Computed values

When ordered CdSe0.75Te0.25 [Cm, No. 8] (biaxially strained by +2.4% in the (100) plane, cell otherwise fixed) is calculated with HSE06@PBE, the calculated smallest direct gap is 1.032 eV.

We ran RPA@r2SCAN on CaHgSi2Zn [I-4m2, No. 119] and found that its formation energy is -0.12 eV per atom.

When B7As3Sb4 [R3] (-3.6% biaxial strain in the (0001) plane) is calculated with mTASK, the hole mass (harmonic mean over directions) is 0.196 m_e.

We ran PET-OMat-S (machine-learned potential) on Al2Mo2Ti [P4/mbm, No. 127] and found that its lowest optical phonon at the zone centre (negative if imaginary) is 90.27 cm⁻¹.

We ran PBEsol+DMFT on barium vanadium sulfide [Cmc2_1, No. 36] and found that its calculated band gap is 0.00 eV.

When Ga2AlN2P [P3m1] (at 5 GPa) is calculated with PBEsol+D3(BJ), the calculated band gap is 0.00 eV.

We ran r2SCAN on Li2ZnTi3O8 [P213] (+0.8% biaxial strain in the (001) plane) and found that its energy relative to the unstrained cell is 0.755 meV/atom and its mean in-plane stress, positive in tension is 1.474 GPa.

We ran r2SCAN on Ac2CdO4 [I4/mmm, No. 139] (lattice fixed to that of MgAc2O4) and found that its density of states within about 0.2 eV of the Fermi level is 0.059 states/eV per atom.

When In6SSe5 [P3m1, No. 156] is calculated with rev-vdW-DF2 (remark: without LO-TO splitting), the highest zone-center phonon frequency is 252 cm⁻¹.

When C16H12S2 [P2_1, No. 4] is calculated with LDA (remark: doubtful), the hole mass (harmonic mean over directions) is 6.058 m_e.

We ran PBEsol on AuNiSn8 [C222, No. 21] and found that its lowest optical phonon at the zone centre (negative if imaginary) is 41.70 cm⁻¹.

We ran r2SCAN on CoCu11 [C2/m, No. 12] (+3% equibiaxial strain in (010)) and found that its density of states within about 0.4 eV of the Fermi level is 0.338 states/eV per atom, its spin polarisation near the Fermi level is -14.03 %, its largest spin moment on one atom is 1.915 μB and its mean in-plane stress, positive in tension is 7.718 GPa.